Computed values

Within DFT-r2SCAN, Cd3Zn4S5Se2 (R3m) is found to have an electron band mass of 0.16 m_0.
Sr3ZnO4 (Amm2) was studied in DFT-r2SCAN, where its electron band mass equals 0.40 m_0.
Within rVV10, C3I3N3 (R-3c, rhombohedral) is found to have an electron band mass of 1.11 m_0.
Ga2AlB2N5 (Imm2, orthorhombic) ([010]–[001] shear strain: +3.6%) was studied in DFT-r2SCAN (remark: doubtful), where its electron band mass equals 0.44 m_0.
Al2Ga3N3As2 (C2, monoclinic) (under biaxial strain of +3% in the (001) plane) was studied in HLE17, where its electron band mass equals 0.12 m_0.
Within TASK, ordered Ga0.5Al0.5BP2 (P3m1, trigonal) is found to have an electron band mass of 0.38 m_0.
Within DFT-r2SCAN, BeAg2GeTe3S (P1, triclinic) is found to have an electron band mass of 0.31 m_0.
MgCdTe2 (P-4m2) was studied in WC, where its electron band mass equals 0.12 m_0.
Within SCAN, KSnAs (P63mc) (+1% biaxial strain in the (10-10) plane) is found to have an electron band mass of 0.10 m_0.
Within DFT-PBEsol, Ag2CaSiSSe3 (Cm, monoclinic) is found to have an electron band mass of 0.17 m_0.
Ba2SrO3 (C2/m) (C2 order) was studied in DFT (LDA) (remark: doubtful), where its electron band mass equals 0.47 m_0.
Within DFT-HSE06, BaNiF6 (R-3m, rhombohedral) (remark: doubtful) is found to have an electron band mass of 2.10 m_0.
Within DFT-r2SCAN, InAl5As3P3 (P3m1, trigonal) (-0.75% uniaxial strain parallel to [11-20]) (remark: doubtful) is found to have an electron band mass of 0.33 m_0.
MgGe3S2Se2 (R-3m, rhombohedral) was studied in DFT-PBEsol (remark: doubtful), where its electron band mass equals 0.19 m_0.
BeCdGe2As4 (I-4, tetragonal) was studied in DFT-r2SCAN, where its electron band mass equals 0.21 m_0.
Within SCAN, Hf3PtS7Se (P3m1, trigonal) is found to have an electron band mass of 0.60 m_0.
Within DFT-r2SCAN, Cs3MoO3H3 (R3, rhombohedral) (lattice parameters set to Cs3MoO3F3 values) is found to have an electron band mass of 1.16 m_0.
Ba3La3LuO9 (R3, rhombohedral) was studied in WC, where its electron band mass equals 0.50 m_0.
Within DFT-r2SCAN, LiLuCl4 (I41/a, tetragonal) (under biaxial strain of +1.2% in the (100) plane) is found to have an electron band mass of 6.80 m_0.
C9H8ClNO3 (P-1, triclinic) (3 GPa) was studied in HSE06+D3, where its electron band mass equals 2.55 m_0.
C4H12I4N2 (P-1, triclinic) (3 GPa) was studied in TASK (remark: doubtful), where its electron band mass equals 1.91 m_0.
Within sX-LDA, Cs2NiBrCl5 (I4mm, tetragonal) (remark: doubtful: the cell may not be fully relaxed) is found to have an electron band mass of 1.08 m_0.
α-NiMoO4 (C2/m) (+0.8% biaxial strain in the (001) plane) was studied in DFT-PBEsol, where its electron band mass equals 1.73 m_0.
Within DFT-PBEsol, wurtzite CdSe is found to have an electron band mass of 0.05 m_0. Experiment gives CdSe (P63mc) an electron mass of 0.13 m_e (mean value).
Within r2SCAN+D3(BJ), C18H16N4O2 (P-1) (remark: doubtful) is found to have an electron band mass of 5.13 m_0.
C24H15BiF6O8S8 (P-1, triclinic) was studied in r2SCAN+D3(BJ), where its electron band mass equals 2.49 m_0.
Tl2TaSBr5 (I4mm) was studied in DFT-HSE06, where its electron band mass equals 1.13 m_0.
Within TASK, Te2Se (P63mc, hexagonal) (+3% uniaxial strain parallel to [0001]) is found to have an electron band mass of 0.18 m_0.
Within r2SCAN+D3(BJ), C5H8BrIN2OTe (P-1, triclinic) (remark: doubtful) is found to have an electron band mass of 4.34 m_0.
Within DFT-r2SCAN, CuAl3P2Se2 (P-4m2, tetragonal) is found to have an electron band mass of 0.41 m_0.
Within DFT-HSE06, HgCoC4N4Se4 (I-4, tetragonal) (under biaxial strain of +0.8% in the (001) plane) is found to have an electron band mass of 5.02 m_0.
Within DFT-PBEsol, TaNO (C2/m, monoclinic) (under biaxial strain of +0.8% in the (100) plane) is found to have an electron band mass of 1.19 m_0.